Simulation summary

crystal; symmetry; case; theory; remark; result
LaY5Al4; P4/mmm; (110) surface, 5.0 Å film; GGA-PBEsol; -; electron work function 3.06 eV
trigonal platinum gold telluride Pt2AuTe3; P-3m1; substitutional Se impurity at the Te site (SeTe), 1 in 18; GGA-PBEsol; -; substitutional energy -0.01 eV
hexagonal niobium cobalt phosphide Nb2Co12P7; P-6; -; GGA-PBEsol; -; "lattice constant a 8.730 Å; c lattice constant 3.483 Å"
trigonal manganese rhodium germanide Mn2Rh3Ge (11-20); P-3m1; 4.2 Å film; HSE06 hybrid DFT; -; computed VBM–CBM gap 0.00 eV
orthorhombic ordered W0.5Mo0.5Se0.5Te1.5; Pmm2; neutral Te-on-W antisite (TeW) (next to 6 Te), 24-atom cell, from the pure elements; rev-vdW-DF2; doubtful: it includes the strain energy of another functional's geometry; E_f 2.62 eV
monoclinic ordered Mg0.25Cd0.75S0.75Se0.25; Pm; substitutional P impurity at the S site (PS) (site 3 of 3), 1 in 12; r2SCAN+rVV10; -; substitutional energy 3.02 eV
monoclinic ordered InTe0.25Se0.5S0.25; P2/m; -; rev-vdW-DF2; -; computed VBM–CBM gap 0.25 eV
CdGaSbSe; R3m; (11-20) surface, 19.4 Å film; GGA-PBEsol; -; specific surface energy 0.42 J/m2
monoclinic Mn-Fe-Ni compound MnFe3Ni2 (001); C2/m; 15.6 Å film; GGA-PBEsol; doubtful; net magnetic moment μ 1.27 μB per atom
hexagonal Sc-Zn-Al compound Sc2ZnAl3 (10-10); P63/mmc; 4.6 Å film; r2SCAN+rVV10; -; specific surface energy 1.54 J/m2
trigonal magnesium beryllium phosphide MgBe2P2 (11-20); P-3m1; 9.1 Å film; HSEsol; -; EA 3.77 eV
Ruddlesden–Popper Cs2PbCl2I2; -; -; r2SCAN meta-GGA; -; average volume per atom 44.5 Å^3/atom
Cu2HgGeSSe3; Cm; -; GGA-PBEsol; -; heat of formation -0.26 eV per atom
γ-titanium aluminide; P4/mmm; substitutional Mg impurity at the Al site (MgAl), 12.5% Mg; OFR2; -; mean density of states in a window of roughly ±0.4 eV centred on E_F 0.908 states/eV per atom
monoclinic AsS2; P21; substitutional Mo impurity at the S site (MoS) (site 8 of 8), 1 in 16; GGA-PBEsol; -; "computed maximum bandgap in the neighbourhood of the Fermi energy 0.292 eV; computed highest occupied to lowest unoccupied eigenvalue gap 0.292 eV"
monoclinic zirconium tin platinum sulfide ZrSnPtS6; Cm; free-standing 2D crystal, 2 layers; r2SCAN meta-GGA; -; ionization potential 6.65 eV